Calculations on InZn5 in Cmmm with DFT (r2SCAN) yield a Zn 3d orbital occupancy per atom of 10, a mean energy of the filled zinc 3d states measured from the Fermi level of -7.80 eV, an In 5s orbital occupancy per atom of 1.6, a mean energy of the filled indium 5s states measured from the Fermi level of -5.96 eV, an In 5p orbital occupancy per atom of 3.3 and a mean energy of the filled indium 5p states measured from the Fermi level of -3.97 eV.